Simulation summary

Formula & Symmetry & Functional & Formation energy per atom [eV atom⁻¹] \\
\hline
Ga2GeO5 & Pbam, no. 55 & HSE06 & -1.77 \\
Ba4C7 & I-42d & r²SCAN+rVV10 & -0.12 \\